Simulation summary

LDA predicts that Ru2CoPd (P4/mmm) has a density of states within about 0.2 eV of the Fermi energy of 1.449 states/eV per atom, an average vF of 3.177 10⁵ m/s, a near-EF spin polarization of -4.67 % and a maximum spin magnetic moment on a single atom of 0.916 μ_B. PET-OMAD-S+D3(BJ) (machine-learned potential) gives ZrSi3O8 (P-4m2, tetragonal) ((001)-plane biaxial strain: +3%) an energy difference ΔE with respect to the unstrained lattice of 10.12 meV/atom and an average in-plane stress (tensile positive) of 2.723 GPa. r2SCAN gives Co3Pt2Cu3 (P4mm, tetragonal) ((001) in-plane biaxial strain of -3%, no out-of-plane cell relaxation) a net magnetization of 0.79 μB/atom. LAK gives Fe2Co3Ni3 (P4mm) a calculated bandgap energy of 0.00 eV. PET-OMat-S (machine-learned potential) gives ZrNb2MoN4 (P2/m, monoclinic) a G_Hill of 156.8 GPa and a Hill Young's modulus EH of 396.2 GPa. EAM (force field) predicts that WMo6 (R-3, rhombohedral) ((0001)-plane biaxial strain: -2%) has an energy difference ΔE with respect to the unstrained lattice of 18.05 meV/atom and an average in-plane stress (tensile positive) of -9.276 GPa. revTPSS gives Ta3VC4 (Pmmm) (on the lattice of Ta3NbC4) a density of states within about 0.2 eV of the Fermi energy of 0.410 states/eV per atom. HSE06@PBE predicts that wurtzite BeTe (P63mc) has a calculated smallest valence-to-conduction band gap at the same k-point of 3.559 eV. Experimentally, BeTe (zinc blende, F-43m) has a smallest direct gap of 4.1 eV (300 K, optical reflection).